1. CaLiNaI4 (P2/m, monoclinic): r2SCAN energy of formation -1.61 eV per atom
2. Re5In3Tl2O20 (C2/m, monoclinic): r2SCAN energy of formation -1.59 eV per atom
3. Mg2Ca7Sb2Te6 (P-3m1, trigonal): r2SCAN+rVV10 energy of formation -1.61 eV per atom
4. BiAs3O6 (P-1, triclinic): HSE06 energy of formation -1.17 eV per atom
5. Ca2La2NiO7 (C2): r2SCAN energy of formation -2.90 eV per atom
6. TlCdZr12C6Te4 (P3, trigonal): r2SCAN energy of formation -0.89 eV per atom
7. K3NaSn2O6 (C2/m): r2SCAN energy of formation -1.84 eV per atom
8. Ti3Ge3Sb2As (P4/nmm, tetragonal): r2SCAN energy of formation -0.48 eV per atom
9. Zr28Ti8In8Pb5SnC20Bi6Te (Cm, monoclinic): r2SCAN energy of formation -0.75 eV per atom
10. GeAs2Te4 (Pmn2_1, orthorhombic): rev-vdW-DF2 energy of formation -0.03 eV per atom
11. SrHfZn3 (R-3m): r2SCAN+rVV10 energy of formation -0.26 eV per atom
12. TlBO2 (R-3c, rhombohedral): r2SCAN+rVV10 energy of formation -1.94 eV per atom
13. Pd5Rh (P-3m1, trigonal): r2SCAN energy of formation 0.02 eV per atom
14. AlZnCu2Pt4 (P4/mmm, tetragonal): r2SCAN energy of formation -0.60 eV per atom
15. Hg2Ag2SiSeS4 (P2_1, monoclinic): r2SCAN energy of formation -0.38 eV per atom
16. Sc7Ge2S6 (Fm-3m, cubic): r2SCAN energy of formation -1.89 eV per atom
17. IrTi2O6 (Pmma, orthorhombic): r2SCAN energy of formation -2.50 eV per atom
18. Ag2HgSnTeS3 (Cm): r2SCAN+rVV10 energy of formation -0.24 eV per atom
19. ordered In1.75Ga0.25O3 (R-3, rhombohedral): r2SCAN energy of formation -1.86 eV per atom
20. Nb8Ag7O24 (R3, rhombohedral): r2SCAN energy of formation -2.12 eV per atom
21. Tl2Ti3B4 (R-3m, rhombohedral): r2SCAN energy of formation -0.68 eV per atom
22. Hf6Li3N8 (P-3m1, trigonal): r2SCAN energy of formation -1.67 eV per atom
23. Al4Zn7Ag4GeTe16 (P-4, tetragonal): HSE06 energy of formation -0.49 eV per atom
24. Ta8CsSi8N20 (P-6m2, hexagonal): r2SCAN+rVV10 energy of formation -1.32 eV per atom